DFT results

Calculations on Zn$_2$GeS$_4$ in I$\bar{4}$2m, tetragonal with GGA-PBE yield a formation energy per atom of -0.6 eV per atom.

Calculations on Tl$_3$GaF$_6$ in C2/c, monoclinic with GGA-PBE yield a formation energy per atom of -2.2 eV per atom.

Calculations on a (20$\bar{2}$1) slab of Y$_2$PdSi$_3$ in P6/mmm, hexagonal with r²SCAN yield a surface energy per unit area of 1.3 J m-2.

Calculations on ZrTiTaB$_6$ in P6mm, hexagonal with r²SCAN yield a formation energy per atom of -1.0 eV per atom.

With HSE06, we obtain for Lu$_2$CuRuO$_6$ in P2$_1$/c, monoclinic a total magnetic moment per atom of 0.0 μ_B/atom.

With GGA-PBE, we obtain for LuNi$_2$Al$_3$ in P6/mmm, hexagonal a total magnetic moment per atom of 0.0 μ_B/atom.

With r2SCAN+rVV10, we obtain for AgMnP$_2$Se$_6$ in C2, monoclinic a formation energy per atom of -0.3 eV per atom.

Calculations on MoIr$_6$Sn in P$\bar{6}$m2, hexagonal with GGA-PBE yield a shear modulus G of 130 GPa and a tensile modulus of 340 GPa.

With r²SCAN, we obtain for Sc$_3$Hf$_6$Co$_2$Ni$_6$ in P$\bar{3}$1m, trigonal a ρ of 9.94 g/cm³, an energy above the lowest-energy combination of other phases of 99 meV atom⁻¹, a cohesive energy of 5.50 eV per atom and a Fermi-level density of states of 0.68 per eV per atom.

With r2SCAN+U, we obtain for Ba2MnTcO6 in P63/mmc a maximum on-site magnetic moment of 2.53 μB and a saturation magnetic polarisation J$_s$ of 0.00 T.

Calculations on RbPbYF$_6$ in P$\bar{6}$, hexagonal with r²SCAN yield a ρ of 6.16 g/cm³ and a cohesive energy of 4.95 eV per atom.

Calculations on Y$_6$NiCd$_2$ in Immm, orthorhombic with r²SCAN yield a formation energy per atom of -0.2 eV per atom.

With r2SCAN+rVV10, we obtain for CuGa in Pm$\bar{3}$m, cubic a formation energy per atom of 0.0 eV per atom.

With r²SCAN, we obtain for Cu2CoGeS4 in I-42m a maximum on-site magnetic moment of 2.25 μB, a saturation magnetic polarisation J$_s$ of 0.00 T and an energetic preference for ferromagnetism over the lowest-lying alternative ordering of -28 meV per magnetic atom.

Calculations on NiMn(BO3)2 in R-3 with r2SCAN+U yield a calculated E$_{gap}$ of 2.1 eV.

Calculations on CsAg$_2$VTe$_4$ in Pma2, orthorhombic with GGA-PBE yield a calculated E$_{gap}$ of 0.3 eV.

Calculations on EuMnSi in Pnma, orthorhombic with GGA-PBE yield a formation energy per atom of -0.3 eV per atom.

With r2SCAN+rVV10, we obtain for TiF$_4$ in P2$_1$/m, monoclinic (without spin polarization) a bulk modulus B$_0$ of 30 GPa.

With r2SCAN+rVV10, we obtain for α-SrMnO$_3$ in P6$_3$/mmc, hexagonal a maximum on-site magnetic moment of 2.37 μB, a saturation magnetic polarisation J$_s$ of 0.00 T and an energetic preference for ferromagnetism over the lowest-lying alternative ordering of -110 meV per magnetic atom. Measurements on SrMnO3 (cubic perovskite, Pm-3m) find an ordered moment of 2.6 μB (for Mn).

With r²SCAN, we obtain for Tl$_3$TaS$_4$ in P$\bar{4}$3m, cubic a ρ of 5.33 g/cm³, an energy above the lowest-energy combination of other phases of 140 meV atom⁻¹ and a cohesive energy of 3.93 eV per atom.

With r2SCAN+rVV10, we obtain for MgAlSbSe in Pmn21 a total magnetic moment per atom of 0.0 μ_B/atom.

With r²SCAN, we obtain for GdIn$_3$O$_6$ in P$\bar{3}$m1, trigonal a ρ of 7.11 g/cm³, an energy above the lowest-energy combination of other phases of 70 meV atom⁻¹ and a cohesive energy of 5.08 eV per atom.

Calculations on BaMn2SiP in I4mm with r²SCAN yield a mean atomic volume of 21 Å³/atom.

With r2SCAN+rVV10, we obtain for K$_4$Zn$_3$In$_2$Sb$_3$ in P3m1, trigonal a mean atomic volume of 32 Å³/atom.

Calculations on ThAuGa in P63mc with r²SCAN yield a mean atomic volume of 23 Å³/atom.

Calculations on CsLiCd$_2$Te$_3$ in Pmm2, orthorhombic with HSE06 yield a calculated E$_g$^dir of 1.71 eV.

Calculations on CsCo2O4 in I-4 with r2SCAN+U yield a saturation magnetic polarisation J$_s$ of 0.09 T and an energetic preference for ferromagnetism over the lowest-lying alternative ordering of -474 meV per magnetic atom.

With r2SCAN+rVV10, we obtain for EuF$_2$ in Fm$\bar{3}$m, cubic (remark: the magnetic order is undecided) a maximum on-site magnetic moment of 6.77 μB, a saturation magnetic polarisation J$_s$ of 1.69 T, a magnitude of the spin polarization at the Fermi level of 100 % and an energetic preference for ferromagnetism over the lowest-lying alternative ordering of 1.3 meV per magnetic atom.

With r²SCAN, we obtain for CaUF$_6$ in P2$_1$/m, monoclinic a calculated E$_{gap}$ of 1.1 eV.

With r2SCAN+rVV10, we obtain for RaThF$_6$ in R$\bar{3}$, rhombohedral a ρ of 7.56 g/cm³, an energy above the lowest-energy combination of other phases of 17 meV atom⁻¹ and a cohesive energy of 5.97 eV per atom.

Calculations on SrNiSn$_3$ in I4mm, tetragonal with r²SCAN yield a ρ of 6.80 g/cm³, an energy above the lowest-energy combination of other phases of 0 meV atom⁻¹, a cohesive energy of 3.69 eV per atom and a Fermi-level density of states of 0.34 per eV per atom.

Calculations on CsPb$_2$I$_4$Cl in I4/mcm, tetragonal with HSE06 yield a calculated E$_{gap}$ of 3.4 eV.